| Formula | Space group | Method | Remark | Volume [Å³ per atom] |
|---|---|---|---|---|
| In2ScTe4 | Imma | GGA-PBEsol | - | 32.5 |
| CuIrO3 | C2/m | SevenNet-l3i5 (machine-learned potential) | doubtful: it relaxed to a cell whose proportions differ from the given one's by over 8% | 11.7 |